With r²SCAN ΔSCF on r²SCAN+rVV10 geometries, we obtain for a C atom (bonded to 3 H and N; one of 6 alike) of intact adsorbed ZrCp(NMe2)3 on amorphous Si3N4 with 4.3 NH2 and 4.3 NH per nm² (coverage 0.86 per nm²) (remark: not checked against measurements; one small patch, and a learned potential made the glass; the surface is metastable, as it has a lower form; partly dissociated, with a bond stretched by over 18%; a bond of the surface opens) a core-level C 1s binding-energy shift (relative to C bonded to 3 H and N in gaseous ZrCp(NMe2)3) of -0.57 eV and an initial-state part of the C 1s shift (relative to C bonded to 3 H and N in gaseous ZrCp(NMe2)3) of 0.24 eV.
With HSE06 ΔSCF on r²SCAN+rVV10 geometries, we obtain for a C atom (in C2H6N; bonded to 3 H and N; C-N 1.46 Å) of reacted Sn(NMe2)4 (split into C4H12N2Sn (on Al and N), C2H6N (on Al and N) and C2H6N (on Al)) on clean AlN(10-10) slab (surface concentration Γ = 0.59 nm⁻²) (remark: not checked against measurements; other products may be lower) a core-level C 1s binding-energy shift (relative to C bonded to 3 H and N in gaseous Sn(NMe2)4) of -0.91 eV.